First-principles data

Within vdW-DF3-opt2, a neutral interstitial H atom (H(i)) in tetragonal ZnCd6MgSe8 (I-4m2, No. 119) (32-atom simulation cell, with respect to the elemental phases) (remark: doubtful: it includes the strain energy of another functional's geometry) is found to have a formation energy E_f of 1.53 eV.
Within r²SCAN, a neutral S vacancy defect (Vac(S)) in tetragonal ZnBeS2 (I-42d, No. 122) (32-atom simulation cell, with respect to the elemental phases) is found to have a formation energy E_f of 4.02 eV.
Within r²SCAN, a neutral Hf vacancy defect (Vac(Hf)) in hexagonal HfN (P63/mmc, No. 194) (N-rich environment, 36 atoms per supercell) is found to have a formation energy E_f of -0.36 eV.
Within r2SCAN+SOC, a neutral Se vacancy (3-fold site) in Mo6BiSe8 (R-3) (30-atom cell, from the pure elements) (remark: doubtful: it includes the strain energy of another functional's geometry) is found to have a formation energy E_f of 2.68 eV.
Within HSE, a neutral Ga-on-Zn antisite defect (Ga(Zn)) in tetragonal GaZnTi2 (P4/mmm, No. 123) (32-atom simulation cell, with respect to the elemental phases) (remark: doubtful: it includes the strain energy of another functional's geometry) is found to have a formation energy E_f of -0.72 eV.
A neutral Al-on-As antisite defect (Al(As)) in monoclinic AlIn3P2As2 (C2, No. 5) (32-atom simulation cell, with respect to the elemental phases) was studied in GGA-PBEsol (remark: doubtful), where its formation energy E_f equals 2.59 eV.
Within r²SCAN, a neutral C vacancy defect (Vac(C)) in cubic Sc3SiC (Pm-3m, No. 221) (35-atom simulation cell, with respect to the elemental phases) is found to have a formation energy E_f of 2.87 eV.
A neutral Au vacancy (site 1 of 3) in LaAu6 (C2/c) (28-atom cell, Au-rich) was studied in BEEF-vdW (remark: doubtful: it includes the strain energy of another functional's geometry), where its formation energy E_f equals 0.30 eV.
Within HSE06+D3(BJ), a neutral Hf-on-Ta antisite in Hf2TaS5Te (P3m1) (36-atom cell, from the pure elements) (remark: doubtful: it includes the strain energy of another functional's geometry) is found to have a formation energy E_f of -2.31 eV.
A neutral interstitial N atom (N(i)) in hexagonal ordered Mn5Ge1.5Si1.5 (P-62m, No. 189) (32-atom simulation cell, with respect to the elemental phases) was studied in GGA-PBEsol, where its formation energy E_f equals -1.80 eV.
Within r²SCAN, a neutral Mg-on-Ti antisite defect (Mg(Ti)) in tetragonal Ti4MgO8 (I-4m2, No. 119) (26-atom simulation cell, with respect to the elemental phases) is found to have a formation energy E_f of 0.24 eV.
Within r²SCAN, a neutral Ni-on-Ga antisite defect (Ni(Ga)) in hexagonal GaNi2Ca (P63/mmc, No. 194) (32-atom simulation cell, with respect to the elemental phases) is found to have a formation energy E_f of 1.35 eV.